First-principles data

DD-r²SCAN run on α-quartz SiO2 (space group P3221), F on O's site next to a vacancy of O, net spin 0 μB at charge +3 and 1 μB at charge +2, in a metastable form at charge +3 (remark: one charge is never the lowest (negative U); the pair isn't bound at some charges; an unsure charge correction; one vibration describes it poorly; such values missed their lab check) finished: Huang–Rhys factor S for relaxation in charge state +3 from the geometry of charge state +2 = 90, effective phonon frequency ħΩ for charge state +3 in the +3/+2 configuration coordinate diagram = 26 meV, Huang–Rhys factor S for relaxation in charge state +2 from the geometry of charge state +3 = 84, effective phonon frequency ħΩ for charge state +2 in the +3/+2 configuration coordinate diagram = 38 meV